Calculated properties

| formula | space group | case | theory | result |
|---|---|---|---|---|
| V5Co | Cmmm | +1.5% biaxial strain in the (001) plane | DFT-r2SCAN | longest distance from Co to its first shell of neighbours 2.533 Å; strain normal to the (001) plane -1.868 % |
| CoNi2Se4 | C2/m | biaxial ε_∥ = +0.5%, (010) plane | DFT-r2SCAN | longest distance from Co to its first shell of neighbours 2.776 Å; strain normal to the (010) plane -0.456 % |